Computed values

With r2SCAN+rVV10, we obtain for WN (10-12) [P-6m2]/SrTiO3 (100) [Pm-3m] (remark: this method failed a lab check: work of separation) a work of separation of 2.95 J/m².
With r2SCAN+rVV10, we obtain for Sb2Te (0001) [P-3m1]/CeO2 (111) [Fm-3m] (remark: this method failed a lab check: work of separation) a work of separation of 0.33 J/m².
With r2SCAN+rVV10, we obtain for Yb (111) [Fm-3m]/CaF2 (111) [Fm-3m] (remark: this method failed a lab check: work of separation) a work of separation of 0.87 J/m².
Calculations on TiSi2 (010) [Cmcm]/ZnTe (110) [F-43m] with r2SCAN+rVV10 (remark: this method failed a lab check: work of separation) yield a work of separation of 1.23 J/m².